First-principles data

bare Cu(111) as against amorphous HfO2 with 6.7 × 10¹⁴ OH/cm², initial uptake of methoxo(methyl)bis(methylcyclopentadienyl)hafnium after the inhibitor butanethiol (100 Pa; a layer with a one-molecule gap in each cell wherever it stays), at 10 Pa precursor
functional: transition-state theory on optB88-vdW//r²SCAN+rVV10 (no better than guessing on published processes)
remark: r2SCAN+rVV10 missed its lab check on sticking probabilities; first steps on ideal surfaces, not a film's selectivity; one patch of a glass that a learned potential made; this approach missed its lab check on selectivity; uptake on Cu(111) is rough; uptake on HfO2 may be too low
base-10 logarithm of the uptake rate on Cu(111) relative to HfO2 at 150 °C: -28.4